Calculated properties

Mo2 N5 W3 (space group P6̄m2) was studied in r2SCAN meta-GGA, where its ρ equals 13.28 g cm⁻³, its average nearest-neighbor distance equals 2.166 Å, its a-axis length equals 2.852 Å, its lattice parameter c equals 14.43 Å and its mean distance between the molybdenum site and the 6 closest atoms equals 2.237 Å.
Within DFT-LDA, Mg2 Sn1 Te4 Tl2 (space group C2/m) is found to have a calculated direct gap E_g,dir of 1.090 eV.
Within TASK, Bi2 O7 Te2 (space group C2/m) (-1% [100] uniaxial strain) is found to have a calculated E_gap of 3.61 eV.
B4 Mg1 Sc1 (space group Pmmm) (1/1 SL) was studied in DFT (PBEsol), where its volume per atom equals 9.6 Å3/atom.